DFT (LDA) run on half-Heusler TiPtGe (F-43m), +2% uniaxial strain along [001] (remark: without LO-TO splitting) finished: highest-frequency Γ mode without LO–TO splitting = 252 cm^-1
DFT (r2SCAN) run on monoclinic LaLuO8Ta2 (C2) (remark: without LO-TO splitting) finished: highest-frequency Γ mode without LO–TO splitting = 815 cm^-1
DFT (r2SCAN) run on Ca3NF3 (Pm-3m) (remark: without LO-TO splitting) finished: highest-frequency Γ mode without LO–TO splitting = 382 cm^-1
hybrid DFT (HSE06) run on tetragonal AlCa3N3 (P4/mmm), ε_[001] = -1%, uniaxial (remark: without LO-TO splitting) finished: highest-frequency Γ mode without LO–TO splitting = 1014 cm^-1